| Crystal | Symmetry | Case | Theory | E_vac − E_F [eV] |
|---|---|---|---|---|
| WC-type ZrSe (11-20) surface | - | film 5.3 angstroms in thickness | PBEsol | 3.8 |
| rhombohedral Co3 Ni1 Pd3 (11-20) surface | R3m, #160 | film 6.5 angstroms in thickness | PBEsol | 4.6 |
| tetragonal Mg1 Nb2 Rh3 (1 1 0) surface | P4/mmm, #123 | film 6.2 angstroms in thickness | HSE06 | 4.5 |
| monoclinic As1 Ir1 Sb1 (0 0 1) surface | P2_1/c, #14 | film 14.7 angstroms in thickness | r2SCAN | 4.7 |